Computed values

Within hybrid DFT (HSE06), near-interfacial V_O in an amorphous HfO2/In3GaZn2O8 bilayer, both layers amorphous (site in the amorphous HfO2 film, 0.1 Å off interface 1, bonds to 2 hafnium and 1 zinc) (remark: one site in one model; shallow levels aren't counted; a lower structure may be missing) is found to have a stable charge state across the a-In3GaZn2O8 band gap of 2 e.